{"formula": "monoclinic HfO2", "sg": "P21/c", "case": "C on O's site next to interstitial Cu, charge -1, on the O site with 4 Hf at 2.14 to 2.25 Å", "xc": "DFT (r2SCAN)", "atoms-in-molecules (AIM) charge of one oxygen atom 5.0 Å from the defect's center [e]": -1.30}
{"formula": "hydrogen-terminated silicon (110) with one hydrogen atom on each outermost silicon atom", "case": "O atom (in CH3O2; bonded to C, and to Si of the surface) of reacted HCOOH (turned into CH3O2 (with H from the slab, on Si)), adsorbed at a surface density of 0.80 × 10¹⁴ per cm²", "xc": "r2SCAN on r2SCAN+rVV10 geometries", "remark": "other products may be lower", "initial-state Bader charge of O (no core hole) [e]": -1.39, "atoms-in-molecules (AIM) charge on O with the core vacancy present and its charge counted [e]": -0.82, "extra electrons in the adsorbate's Bader volumes with the core hole relative to the ground state (overestimate of charge transfer)": 0.22}
{"formula": "α-cristobalite SiO2(101) with 4.9 single silanols per nm²", "case": "surface O atom (bonded to Si; 2.8 Å below the adsorbate-free surface's top heavy atom) beside adsorbed atomic F, coverage 0.61 per nm²", "xc": "r2SCAN on r2SCAN+rVV10 geometries", "remark": "at best metastable, as a reacted form is lower; a bond of the surface opens", "initial-state Bader charge of O (no core hole) [e]": -0.93, "ground-state local spin moment of O [Bohr magnetons]": 0.67}
{"formula": "hydroxylated m-ZrO2(-111) at a bridging OH coverage of 4.5 nm⁻²", "case": "O atom (bonded to C, and to Zr of the surface) of intact adsorbed W(CO)6, adsorbed at a surface density of 0.75 × 10¹⁴ per cm²", "xc": "r2SCAN on r2SCAN+rVV10 geometries", "initial-state Bader charge of O (no core hole) [e]": -1.18, "atoms-in-molecules (AIM) charge on O with the core vacancy present and its charge counted [e]": -0.73, "extra electrons in the adsorbate's Bader volumes with the core hole relative to the ground state (overestimate of charge transfer)": 0.07}
{"formula": "pristine In0.5Ga0.5As(110)", "case": "O atom (bonded to H and O) of intact adsorbed H2O2, adsorbed at a surface density of 0.69 × 10¹⁴ per cm²", "xc": "r2SCAN on r2SCAN+rVV10 geometries", "remark": "the alloy is an ordered stand-in; at best metastable, as a reacted form is lower", "initial-state Bader charge of O (no core hole) [e]": -0.57}
{"formula": "hydroxylated hexagonal La2O3(0001) with a surface OH concentration of 10.0 × 10¹⁴ cm⁻²", "case": "surface O atom (bonded to H and 2 La, and to Hf of the adsorbate; donating an H bond to O; 0.1 Å above the adsorbate-free surface's top heavy atom) beside the adsorbed product of the step O-H* + Hf(NEtMe)4 → O-Hf(NEtMe)3* + HNEtMe, adsorbed at a surface density of 0.83 × 10¹⁴ per cm²", "xc": "r2SCAN on r2SCAN+rVV10 geometries", "remark": "one of several forms of this termination; the surface is metastable, as it has a lower form; the product may have lower forms", "initial-state Bader charge of O (no core hole) [e]": -1.34}
{"formula": "monoclinic HfO2(010) sandwiched between Pt(111) electrodes", "case": "O atom (bonded to 3 Hf at 2.02 to 2.22 Å; 2.6 Å from the defect's centre; 3.7 Å into the monoclinic HfO2(010) from the electrode's outer plane) at interstitial O (1.9 Å into the monoclinic HfO2(010) from the electrode's outer plane) in a stack", "xc": "DFT (r2SCAN)", "remark": "one small model of the interface", "ground-state atoms-in-molecules (AIM) charge on O [e]": -1.34, "number of extra electrons on the core-ionised atom in bands within approximately 1 eV of the Fermi level": 0.00}
{"formula": "cubic Y2O3", "case": "Al atom occupying an Y lattice site neighboring an O monovacancy (Al_Y–V_O), charge +2, on the Y site with 6 O at 2.25 to 2.33 Å, atom: O with 1 Al at 1.85 Å and 3 Y at 2.30 to 2.62 Å, 1.9 Å from the defect", "xc": "DFT (r2SCAN)", "ground-state partial charge on oxygen from Bader analysis [e]": -1.58, "Δq_Bader(O) relative to the pristine bulk [e]": -0.11}
{"formula": "hydroxylated β-Ga2O3(010) surface with 5.8 terminal and 5.8 bridging OH groups per nm²", "case": "surface O atom (bonded to 2 H and Ga; donating an H bond to O; 0.1 Å below the adsorbate-free surface's top heavy atom) beside reacted acetylacetone (enol) (split into C5H7O2 (on Ga) and H (on O)), adsorbed at a surface density of 0.73 × 10¹⁴ per cm²", "xc": "r2SCAN on r2SCAN+rVV10 geometries", "remark": "other products may be lower", "initial-state Bader charge of O (no core hole) [e]": -1.36, "atoms-in-molecules (AIM) charge on O with the core vacancy present and its charge counted [e]": -1.00}
{"formula": "OH-terminated anatase TiO2(001) (4.7 terminal OH nm⁻²)", "case": "O atom (bonded to C, and to Ti of the surface) of intact adsorbed butanal, adsorbed at a surface density of 0.78 × 10¹⁴ per cm²", "xc": "r2SCAN on r2SCAN+rVV10 geometries", "remark": "the real surface's full reconstruction is left out; at best metastable, as a reacted form is lower; a bond of the surface opens", "initial-state Bader charge of O (no core hole) [e]": -1.22, "atoms-in-molecules (AIM) charge on O with the core vacancy present and its charge counted [e]": -0.73, "extra electrons in the adsorbate's Bader volumes with the core hole relative to the ground state (overestimate of charge transfer)": 0.36}
{"formula": "clean W(110) surface", "case": "O atom (bonded to O, and to W of the surface) of intact adsorbed O2, adsorbed at a surface density of 0.88 × 10¹⁴ per cm²", "xc": "r2SCAN on r2SCAN+rVV10 geometries", "remark": "at best metastable, as a reacted form is lower", "initial-state Bader charge of O (no core hole) [e]": -0.53, "atoms-in-molecules (AIM) charge on O with the core vacancy present and its charge counted [e]": -0.40, "extra electrons in the adsorbate's Bader volumes with the core hole relative to the ground state (overestimate of charge transfer)": 0.87}
{"formula": "Ti3AlC(001)/a-HfO2/Ti3AlC(001) stack", "case": "O atom (bonded to 1 Ti at 2.01 Å and 2 Hf at 2.02 to 2.16 Å; 2.8 Å from the defect's centre; 2.2 Å into the amorphous HfO2 from the electrode's outer plane) at C on O's site (0.4 Å outside the electrode's outer plane) in a stack", "xc": "DFT (r2SCAN)", "remark": "one small model of the interface; includes a wider rearrangement of the stack; atoms move off their sites; the stack's own moments are left out", "ground-state atoms-in-molecules (AIM) charge on O [e]": -1.37, "number of extra electrons on the core-ionised atom in bands within approximately 1 eV of the Fermi level": -0.01}
{"formula": "bare GaN(10-10)", "case": "O atom (bonded to N and Ga of the surface) of adsorbed atomic O, coverage 1.01 per nm²", "xc": "r2SCAN on r2SCAN+rVV10 geometries", "initial-state Bader charge of O (no core hole) [e]": -0.74, "atoms-in-molecules (AIM) charge on O with the core vacancy present and its charge counted [e]": -0.44, "extra electrons in the adsorbate's Bader volumes with the core hole relative to the ground state (overestimate of charge transfer)": 0.70}
{"formula": "α-SnO", "sg": "P4/nmm", "case": "F atom occupying an O lattice site neighboring H at an interstitial site (F_O–H_i), charge 0, atom: O with 4 Sn at 2.20 to 2.30 Å and 1 F at 2.80 Å, 2.6 Å from the defect", "xc": "DFT (r2SCAN)", "ground-state partial charge on oxygen from Bader analysis [e]": -1.31, "Δq_Bader(O) relative to the pristine bulk [e]": 0.01}
{"formula": "hydroxylated w-ZnO(0001) with a bridging OH coverage of 5.6 nm⁻²", "case": "surface O atom (bonded to H and 2 Zn; 0.2 Å above the adsorbate-free surface's top heavy atom) beside the adsorbed product of the step O-GaMe2* + H2O → O-GaMe(OH)* + CH4 (earlier: GaMe3 binds at O-H and loses Me as CH4), adsorbed at a surface density of 0.92 × 10¹⁴ per cm²", "xc": "r2SCAN on r2SCAN+rVV10 geometries", "remark": "the slab has an unscreened polarization field; the product may have lower forms", "initial-state Bader charge of O (no core hole) [e]": -1.28, "atoms-in-molecules (AIM) charge on O with the core vacancy present and its charge counted [e]": -0.80}
{"formula": "bare β-Si3N4(0001)", "case": "O atom (bonded to H and O, and to Si of the surface) of intact adsorbed H2O2, coverage 0.67 per nm²", "xc": "r2SCAN on r2SCAN+rVV10 geometries", "remark": "the surface is metastable, as it has a lower form; at best metastable, as a reacted form is lower", "initial-state Bader charge of O (no core hole) [e]": -0.90}
{"formula": "hafnon (HfSiO4)", "case": "Al atom occupying a Si lattice site neighboring a Ti atom occupying a Hf lattice site (Al_Si–Ti_Hf), charge -1, atom: O with 1 Al at 1.75 Å, 1 Ti at 1.89 Å and 1 Hf at 2.27 Å, 1.7 Å from the defect", "xc": "DFT (r2SCAN)", "ground-state partial charge on oxygen from Bader analysis [e]": -1.32, "Δq_Bader(O) relative to the pristine bulk [e]": 0.16}
{"formula": "rhombohedral perovskite AlLaO3", "case": "N atom occupying an O lattice site neighboring an O monovacancy (N_O–V_O), defect charge of -1", "xc": "DFT (r2SCAN)", "average net Bader charge of 2 oxygen atoms at a distance of 3.6 Å from the defect centre [e]": -1.58, "atoms-in-molecules (AIM) charge of one lanthanum atom 3.6 Å from the defect's center [e]": 2.07, "atoms-in-molecules (AIM) charge of one oxygen atom 4.0 Å from the defect's center [e]": -1.58}
{"formula": "clean Co(0001) surface", "case": "O atom (bonded to 3 Co of the surface) of reacted SOCl2 (split into S (on Co), O (on Co) and 2 × Cl (on Co)), adsorbed at a surface density of 1.19 × 10¹⁴ per cm²", "xc": "r2SCAN on r2SCAN+rVV10 geometries", "remark": "other products may be lower", "initial-state Bader charge of O (no core hole) [e]": -0.96, "atoms-in-molecules (AIM) charge on O with the core vacancy present and its charge counted [e]": -0.70, "ground-state local spin moment of O [Bohr magnetons]": 0.21, "site-resolved O spin moment after core-hole creation [Bohr magnetons]": 0.10, "extra electrons in the adsorbate's Bader volumes with the core hole relative to the ground state (overestimate of charge transfer)": 0.77}
{"formula": "orthorhombic Hf0.5Zr0.5O2 capacitor with TiN(111) electrodes and an excess of 5.6 oxygen atoms per nm²", "case": "O atom (bonded to 2 Ti at 2.22 to 2.26 Å, 2 Hf at 2.26 Å and 1 La at 2.44 Å; bonded to the added La; 1.6 Å into the orthorhombic Hf0.5Zr0.5O2 from the electrode's outer plane that the polarization points towards) at La on Ti's site (0.3 Å outside the electrode's outer plane that the polarization points towards) in a stack", "xc": "DFT (r2SCAN)", "remark": "one small model of the interface; the oxide has a head-to-head domain wall", "ground-state atoms-in-molecules (AIM) charge on O [e]": -1.42, "number of extra electrons on the core-ionised atom in bands within approximately 1 eV of the Fermi level": -0.01}
{"formula": "pristine Cu2O(111)", "case": "surface O atom (bonded to 2 Cu, and to Si of the adsorbate; 0.1 Å above the adsorbate-free surface's top heavy atom) beside reacted Si2H6 (split into SiH3 (on Cu and O) and SiH3 (on Cu)), adsorbed at a surface density of 0.81 × 10¹⁴ per cm²", "xc": "r2SCAN on r2SCAN+rVV10 geometries", "remark": "another termination may be more stable; the surface is metastable, as it has a lower form; includes a rearrangement of the slab; other products may be lower", "initial-state Bader charge of O (no core hole) [e]": -1.43, "atoms-in-molecules (AIM) charge on O with the core vacancy present and its charge counted [e]": -0.89}
{"formula": "an extra O atom in amorphous Ni50Zr50", "case": "in one cell, at the highest saddle of the easiest endless path, with nearby atoms Ni 1.92, Zr 2.06, Zr 2.10, Zr 2.17 Å away", "xc": "DFT (r2SCAN)", "remark": "a learned potential made the glass", "Bader charge on O [e]": -1.34, "estimated oxygen partial volume v_O [Å³]": 8.0, "largest displacement of any host atom (here Ni) [Å]": 0.53}
{"formula": "barium zirconium oxide (BaZrO3)", "sg": "Pm-3m", "case": "perovskite type, cubic phase", "xc": "DFT (r2SCAN)", "Bader charge of O on the site beside 2 Zr [e]": -1.40, "Bader charge of Ba on the site beside 12 O [e]": 1.58, "Bader charge of Zr on the site beside 6 O [e]": 2.64}
{"formula": "wurtzite AlN", "sg": "P6_3mc", "case": "O atom occupying a N lattice site neighboring a Sc atom occupying an Al lattice site (O_N–Sc_Al), charge -1, atom: O with 3 Al at 1.77 to 1.95 Å and 1 Sc at 2.08 Å, part of the defect", "xc": "DFT (r2SCAN)", "ground-state partial charge on oxygen from Bader analysis [e]": -1.70}